With r2SCAN, we obtain for Ti2FePdSb2 (I-42d) a titanium site moment of -0.43 μ_B and an iron site moment of 1.11 μ_B. Calculations on LaHfNi10 (Pmmm) with r2SCAN yield a lanthanum site moment of -0.07 μ_B and a hafnium site moment of -0.09 μ_B. Calculations on PuHCl5 (C2/c) with r2SCAN+rVV10 yield a plutonium site moment of 3.88 μ_B. With r2SCAN, we obtain for CaEuV2O8 (calcium europium vanadium oxide) (I-4m2) a europium site moment of 5.88 μ_B. Calculations on Na2SrVCl6 (R3) with r2SCAN+U+rVV10 yield a vanadium site moment of 2.52 μ_B. With r2SCAN, we obtain for Ti6Fe5Co intermetallic (Cmmm) a cobalt site moment of 1.22 μ_B. With r2SCAN, we obtain for MnPaAsO (P4/nmm) a protactinium site moment of -0.40 μ_B and a manganese site moment of 3.52 μ_B. With r2SCAN, we obtain for skutterudite Os4CeSb12 a cerium site moment of 1.00 μ_B and an osmium site moment of -0.10 μ_B. Experimentally, it has an ordered moment of 0.07 μB (skutterudite, for Ce, 0.1 K, neutron diffraction).